formula & space group & theory & E_form [eV/atom] \\
\hline
Nb₃In₂Se₄S₂ & #187 & r2SCAN+rVV10 & -0.94 \\
CaAg2TiS4 & I-42m & DFT (r2SCAN) & -1.16 \\